DFT results

Calculations on a Zn atom (bonded to 4 O; 3.60 Å from the defect) at an O vacancy holding one H (charge -1; as H on metal; the missing O was bonded to 2 In and 1 Zn; nearest metals In at 1.7 Å, Zn at 1.8 Å, In at 2.6 Å, Zn at 2.8 Å and In at 3.0 Å) in amorphous ternary oxide containing indium and zinc in a mole ratio of 1 to 5 with DFT (r2SCAN) (remark: not checked against measurements; a learned potential made the glass; it may ionize in a larger cell; metals trap two of the electrons, and in HSE06 such forms are almost never as stable as charge +1; without the cell's charged background, about 0.2 eV higher per unit of positive charge; with the core hole its sign may differ) yield an initial-state Zn 1s core-level shift (CLS) from the mean Zn binding energy in the defect-free film of -0.07 eV and a Zn 1s binding energy shift in the initial-state approximation, relative to the same atom without the defect of 0.00 eV. Calculations on a Zn atom (neighbours O at 1.93, 1.95, 1.97 and 2.06 Å; nearest metal Zn at 2.98 Å; 2.24 Å from the defect) at an O vacancy (charge +2; the missing O was bonded to 1 Ga and 3 Zn; nearest metals Ga at 1.8 Å, Zn at 2.2 Å, Zn at 2.3 Å, Zn at 2.3 Å and Zn at 3.1 Å) in amorphous ternary oxide containing gallium and zinc in a mole ratio of 1 to 2 with DFT (r2SCAN) (remark: not checked against measurements; a learned potential made the glass; without the cell's charged background, about 0.2 eV higher per unit of positive charge; with the core hole its sign may differ) yield an initial-state Zn 1s core-level shift (CLS) from the mean Zn binding energy in the defect-free film of 0.53 eV and a Zn 1s binding energy shift in the initial-state approximation, relative to the same atom without the defect of 0.89 eV. With DFT (r2SCAN), we obtain for a Zn atom (bonded to 4 O; 3.58 Å from the defect) at interstitial H (charge -1; as a hydroxyl; nearest metals Ga at 2.5 Å, Zn at 2.6 Å, Zn at 2.8 Å, Zn at 2.8 Å and Ga at 3.1 Å) in amorphous ternary oxide containing gallium and zinc in a mole ratio of 1 to 1 (remark: not checked against measurements; a learned potential made the glass; metals trap two of the electrons; includes a lasting rearrangement of the glass; without the cell's charged background, about 0.2 eV higher per unit of positive charge; with the core hole its sign may differ) an initial-state Zn 1s core-level shift (CLS) from the mean Zn binding energy in the defect-free film of -0.37 eV and a Zn 1s binding energy shift in the initial-state approximation, relative to the same atom without the defect of 0.02 eV. With DFT (r2SCAN), we obtain for a Zn atom (bonded to 4 O; 3.63 Å from the defect) at an O vacancy holding one H (charge +1; as H on metal; the missing O was bonded to 4 Zn; nearest metals Zn at 2.0 Å, Zn at 2.0 Å, Zn at 2.9 Å, Zn at 2.9 Å and Zn at 3.3 Å) in a-InGaZnO (In:Ga:Zn = 1:3:6) (remark: not checked against measurements; a learned potential made the glass; without the cell's charged background, about 0.2 eV higher per unit of positive charge; with the core hole its sign may differ) an initial-state Zn 1s core-level shift (CLS) from the mean Zn binding energy in the defect-free film of 0.01 eV and a Zn 1s binding energy shift in the initial-state approximation, relative to the same atom without the defect of 0.01 eV. With DFT (r2SCAN), we obtain for a Zn atom (bonded to 4 O; 3.75 Å from the defect) at an O vacancy (charge +2; the missing O was bonded to 4 In; nearest metals In at 2.2 Å, In at 2.3 Å, In at 2.4 Å, In at 2.8 Å and Zn at 3.2 Å) in amorphous ternary oxide containing indium and zinc in a mole ratio of 1 to 1 (remark: not checked against measurements; a learned potential made the glass; without the cell's charged background, about 0.2 eV higher per unit of positive charge; with the core hole its sign may differ) an initial-state Zn 1s core-level shift (CLS) from the mean Zn binding energy in the defect-free film of 0.46 eV and a Zn 1s binding energy shift in the initial-state approximation, relative to the same atom without the defect of 0.21 eV. With DFT (r2SCAN), we obtain for a Zn atom (bonded to 4 O; 3.82 Å from the defect) at an O vacancy holding two H (charge 0; as two H on metals; the missing O was bonded to 1 Ga and 3 Zn; nearest metals Ga at 1.8 Å, Zn at 2.0 Å, Zn at 2.7 Å, Zn at 2.8 Å and Zn at 3.1 Å) in amorphous Ga-Zn oxide (Ga:Zn = 1:5) (remark: not checked against measurements; a learned potential made the glass; with the core hole its sign may differ) an initial-state Zn 1s core-level shift (CLS) from the mean Zn binding energy in the defect-free film of -0.05 eV and a Zn 1s binding energy shift in the initial-state approximation, relative to the same atom without the defect of 0.25 eV. With DFT (r2SCAN), we obtain for a Zn atom (with a share of the trapped electrons; neighbours O at 1.98, 2.00 and 2.22 Å; nearest metal In at 2.67 Å; 1.42 Å from the defect) at an O vacancy with one H 3.7 Å away (charge -1; as H on metal; the missing O was bonded to 2 Ga and 1 Zn; the metals nearest to the vacant site are Zn at 1.4 Å, In at 1.9 Å, Zn at 2.3 Å, Ga at 3.0 Å and Zn at 3.3 Å) in a-InGaZnO (In:Ga:Zn = 1:1:2) (remark: not checked against measurements; a learned potential made the glass; metals trap two of the electrons, and in HSE06 such forms are almost never as stable as charge +1; without the cell's charged background, about 0.2 eV higher per unit of positive charge; with the core hole its sign may differ) an initial-state Zn 1s core-level shift (CLS) from the mean Zn binding energy in the defect-free film of 0.78 eV and a Zn 1s binding energy shift in the initial-state approximation, relative to the same atom without the defect of 0.76 eV. Calculations on a Zn atom (bonded to 4 O; 3.82 Å from the defect) at an O vacancy holding one H (charge +1; as H on metal; the missing O was bonded to 2 Ga and 2 Zn; nearest metals Zn at 1.9 Å, Ga at 1.9 Å, Zn at 2.4 Å, Ga at 2.4 Å and Zn at 3.4 Å) in amorphous ternary oxide containing gallium and zinc in a mole ratio of 2 to 1 with DFT (r2SCAN) (remark: not checked against measurements; a learned potential made the glass; without the cell's charged background, about 0.2 eV higher per unit of positive charge; with the core hole its sign may differ) yield an initial-state Zn 1s core-level shift (CLS) from the mean Zn binding energy in the defect-free film of 0.47 eV and a Zn 1s binding energy shift in the initial-state approximation, relative to the same atom without the defect of 0.08 eV. With DFT (r2SCAN), we obtain for a Zn atom (bonded to 4 O; 2.68 Å from the defect) at interstitial H (charge -1; as H on metal; nearest metals Zn at 1.7 Å, Zn at 1.7 Å, Zn at 2.5 Å, Zn at 2.7 Å and In at 3.0 Å) in a-InGaZnO (In:Ga:Zn = 2:1:3) (remark: not checked against measurements; a learned potential made the glass; usually not the lowest form at this charge; includes a lasting rearrangement of the glass; without the cell's charged background, about 0.2 eV higher per unit of positive charge; with the core hole its sign may differ) an initial-state Zn 1s core-level shift (CLS) from the mean Zn binding energy in the defect-free film of 0.33 eV and a Zn 1s binding energy shift in the initial-state approximation, relative to the same atom without the defect of 0.07 eV. Calculations on a Zn atom (bonded to 4 O; 3.67 Å from the defect) at interstitial H (charge -1; as H on metal; nearest metals Zn at 1.6 Å, Ga at 2.2 Å, Ga at 2.6 Å, Ga at 3.0 Å and Zn at 3.1 Å) in a-InGaZnO (In:Ga:Zn = 1:1:4) with DFT (r2SCAN) (remark: not checked against measurements; a learned potential made the glass; usually not the lowest form at this charge; includes a lasting rearrangement of the glass; without the cell's charged background, about 0.2 eV higher per unit of positive charge; with the core hole its sign may differ) yield an initial-state Zn 1s core-level shift (CLS) from the mean Zn binding energy in the defect-free film of 0.35 eV and a Zn 1s binding energy shift in the initial-state approximation, relative to the same atom without the defect of -0.04 eV. With DFT (r2SCAN), we obtain for a Zn atom (bonded to 4 O and 1 H; to 4 O without the defect; 1.84 Å from the defect) at an O vacancy with one H 3.4 Å away (charge -1; as H on metal; the missing O was bonded to 2 Ga and 2 Zn; the metals nearest to the vacant site are Zn at 1.3 Å, Zn at 1.6 Å, Ga at 2.3 Å, In at 2.8 Å and Ga at 3.2 Å) in a-InGaZnO4 obtained at a quenching rate of 3 K ps⁻¹ (remark: not checked against measurements; a learned potential made the glass; it may ionize in a larger cell; metals trap two of the electrons, and in HSE06 such forms are almost never as stable as charge +1; without the cell's charged background, about 0.2 eV higher per unit of positive charge; with the core hole its sign may differ) an initial-state Zn 1s core-level shift (CLS) from the mean Zn binding energy in the defect-free film of -0.02 eV and a Zn 1s binding energy shift in the initial-state approximation, relative to the same atom without the defect of 0.04 eV. Calculations on a Zn atom (bonded to 4 O; 3.67 Å from the defect) at interstitial H (charge -1; as a hydroxyl; nearest metals Ga at 2.4 Å, Ga at 2.6 Å, Zn at 2.7 Å, Ga at 3.0 Å and Ga at 3.2 Å) in amorphous ternary oxide containing gallium and zinc in a mole ratio of 5 to 1 with DFT (r2SCAN) (remark: not checked against measurements; a learned potential made the glass; metals trap two of the electrons; includes a lasting rearrangement of the glass; without the cell's charged background, about 0.2 eV higher per unit of positive charge; with the core hole its sign may differ) yield an initial-state Zn 1s core-level shift (CLS) from the mean Zn binding energy in the defect-free film of -0.24 eV and a Zn 1s binding energy shift in the initial-state approximation, relative to the same atom without the defect of 0.10 eV.